We ran r²SCAN on the hexagonal MnNi3Ge2(10-13) surface (P63/mmc, #194) and found that its surface energy is 1.38 J m-2.

When tetragonal Ba23Sr8CaO32 (P4/mmm, #123) is calculated with r2SCAN0, the V/N is 19.9 A^3/atom.

When MgCr2O4 (Cmcm) is calculated with r2SCAN+U, the theoretical density is 4.87 g/cm3 and the decomposition energy (negative if stable) is 97 meV/atom. In the lab, MgCr2O4 (spinel, Fd-3m) shows a density of 4.41 g/cm³ (X-ray density).

When Li6CdPb (R-3m) is calculated with r2SCAN+rVV10 (remark: 35% if the elements aren't told apart), the relative area of the most exposed facet family in the Wulff construction is 26 %.